Computed values

LAK on r²SCAN geometries predicts that an O atom (bonded to 1 In, 1 Ga and 2 Zn at 1.87 to 2.26 Å) in amorphous InGaZnO_x (In/Ga/Zn molar ratio 2/1/2) (pristine, quenched model 7) (remark: such values missed their lab check; a learned potential made the glass) has a quadrupole coupling C_Q of ¹⁷O of 1.63 MHz.

harmonic transition-state theory on optB88-vdW//rev-vdW-DF2 predicts that the reaction H2O* + Cl* → HCl* + OH* on Al/Cu-terminated η2-CuAl(001) (axes b < c < a) (remark: the same calculation in rev-vdW-DF2 missed its lab check on barriers; a lower minimum lies just before the saddle) has a log10 of the forward rate constant in s⁻¹ (200 °C, per site at unit coverages) of 5.0, a log10 of the forward rate constant in s⁻¹ (300 °C, per site at unit coverages) of 6.6 and a log10 of the forward rate constant in s⁻¹ (400 °C, per site at unit coverages) of 7.8.

RPBE on rescaled rev-vdW-DF2 geometries predicts that substitutional H on one Si site 5.6 Å below the Si-terminated ZrSi₂(021) surface (axes c < a < b, H sits at the side of the vacancy, whose formation is included) (remark: the same calculation in rev-vdW-DF2 missed its lab check on pure metals) has a substitution energy (H taken from gaseous ½ H2, Si returned to solid Si) of 1.60 eV.

DFT (r2SCAN) gives a H interstitial (Hᵢ) in ZnTe (zinc telluride) (charge +1, C3v symmetry, local vibrational mode: the 2nd highest of 2, a bend or wag of H across its bonds to Te and Zn, 2-fold degenerate) (remark: less sure, as it changed much with one k-point) a share of the mode's kinetic energy (on the defect's H) of 0.92.

binary-encounter-Bethe (BEB) theory on G0W0 levels//ωB97X-D3(BJ) predicts that gaseous SnH2Et (name: ethyldihydridotin) (remark: this method missed its lab check) has a peak total electron-impact ionization cross section of 11.6 Å².

r²SCAN on HSE06 geometries predicts that the N–Sc complex (Nᵢ–Sc_Al) in AlN (aluminium nitride) (charge +2, spin 1/2, about Cs symmetry, nucleus: N with 3 Al at 1.86 to 1.91 Å and 1 Sc at 2.02 Å, 2.8 Å from the atom with the most spin, mean of 2 alike) (remark: in a test radical the isotropic part was over 25% off the all-electron value) has an isotropic ¹⁴N hyperfine coupling a of 2.05 MHz and an axial ¹⁴N hyperfine coupling b (A∥ = a + 2b) of 1.15 MHz.

rev-vdW-DF2 with HSE06 band edges predicts that Bi on P's site in InAlP2 [P-4m2] (with the pure elements as reservoirs) (remark: not checked against measurements) has a formation energy with Fermi level in mid gap of 1.74 eV and a most stable charge with Fermi level in mid gap of 0.00 e.

RPBE//rev-vdW-DF2 predicts that CH3CH(CH3)OH adsorbed on Mo(110) precovered with 2.7 CH2CHCH2 per nm² (1.12 nm² cell) (remark: the same calculation in rev-vdW-DF2 missed its lab check on clean surfaces) has an adsorption energy (negative if bound) of 0.24 eV and a change in adsorption energy from the clean surface (positive if weaker) of 0.37 eV.